| crystal | space group | case | functional | remark | ΔHf [eV per atom] |
|---|---|---|---|---|---|
| Si3C2 | Imm2 | - | SevenNet-0 (machine-learned potential) | doubtful: it includes the strain energy of another functional's geometry | 0.44 |
| Sr2ZrRuO6 | I4/m | - | optB88-vdW | doubtful: it includes the strain energy of another functional's geometry | -2.89 |
| TmCu2In | #225 | - | PET-OMat-S (machine-learned potential) | - | -0.33 |
| ScAlBN3 | #164 | - | MACE-MPA-0 (machine-learned potential) | doubtful: it includes the strain energy of another functional's geometry | -0.28 |
| caesium silver antimony iodide double perovskite | - | - | PET-MAD-S 1.6+D3(BJ) (machine-learned potential) | - | -1.18 |
| Sr2MgReO6 | Fm-3m | - | r²SCAN | - | -2.72 |
| CdMnZnTe3 | Imm2 | - | DFT-LDA | - | -0.03 |
| GeGa4Te7 | #164 | - | rev-vdW-DF2 | - | -0.16 |
| Sr2OsGaO6 | Fm-3m | - | MACE-MPA-0 (machine-learned potential) | not the ground state | -2.15 |
| InB5N4P2 | #8 | - | PET-OMAD-S (machine-learned potential) | doubtful: it includes the strain energy of another functional's geometry | -0.20 |
| Ca2MnNiO6 | P4/mmm | - | GGA-PBEsol | - | -1.98 |
| In2NP | #31 | - | r²SCAN | - | -0.10 |
| FePtB | #46 | - | MACE-MPA-0 (machine-learned potential) | - | -0.11 |
| Ba2SrSn3O9 | #164 | - | GGA-PBE | - | -2.17 |
| Zr2WHfSi4 | #6 | - | SCAN | - | -0.59 |
| Y3Se4 | - | two-dimensional structure | GGA-PBE | - | -1.81 |